Computed values

gas-phase electron-impact dissociative ionization e + SiBr₂I₂ → SiBrI₂⁺ + Br + 2e
functional: CCSD(T)//ωB97X-D3(BJ)
remark: not checked against measurements
thermochemical threshold at 0 K: 10.92 eV

gas-phase ion-pair formation e⁻ + AlH2(tBu) → AlH2⁻ + tBu⁺ + e⁻
functional: ωB97M-V//ωB97X-D3(BJ)
remark: not checked against measurements
thermochemical threshold at 0 K: 8.47 eV